First-principles data

## low-density a-InGaZnO4 model with ρ = 5.24 g·cm⁻³, O atom (bonded to 1 In, 1 Ga and 1 Zn; 3.24 Å from the defect) at interstitial H (charge +1; as a hydroxyl; nearest metals Ga at 2.4 Å, Ga at 2.5 Å, Zn at 2.9 Å, Zn at 3.1 Å and Ga at 3.2 Å)
DFT (r2SCAN) results
remark: such values missed their lab check; a learned potential made the glass
¹⁷O quadrupole coupling constant (C_Q): 5.16 MHz
electric field gradient asymmetry parameter: 0.39